Calculated properties

According to HSE06+rVV10 on r2SCAN+rVV10 geometries, one Cr atom on a perfect, vacancy-free 1H-MoS₂ ML sheet (freestanding) (remark: the same calculation in r2SCAN+rVV10 missed its lab check) has a binding energy (at its deepest site, against the free atom, positive if bound) of 1.21 eV and an energy relative to the free atom (at the transition state for passing through) of 2.40 eV.

At the RPBE on r2SCAN+rVV10 geometries level, single Co atom on freestanding 1T-TiS₂ monolayer with one S vacancy in the top S layer (remark: the same calculation in r2SCAN+rVV10 missed its lab check) shows a binding energy (at its deepest site, against the free atom, positive if bound) of 3.91 eV, an energy relative to the free atom (at the transition state for passing through) of -1.79 eV, an energy relative to an adatom on the pristine sheet (at its deepest site) of -0.19 eV and an energy relative to an adatom on the pristine sheet (at the transition state for passing through) of 1.93 eV.

According to RPBE on r2SCAN+rVV10 geometries, a lone Ir atom on free-standing graphene with a 4-vacancy cluster comprising one C site and its three adjacent sites (remark: the same calculation in r2SCAN+rVV10 missed its lab check) has a binding energy (at its deepest site, against the free atom, positive if bound) of 5.37 eV and an energy relative to an adatom on the pristine sheet (at its deepest site) of -4.72 eV.

According to HSE06+rVV10 on r2SCAN+rVV10 geometries, single Ir atom on freestanding 1T-HfSe₂ monolayer with one Se vacancy in the top Se layer (remark: the same calculation in r2SCAN+rVV10 missed its lab check) has a binding energy (at its deepest site, against the free atom, positive if bound) of 6.90 eV and an energy relative to an adatom on the pristine sheet (at its deepest site) of -2.12 eV.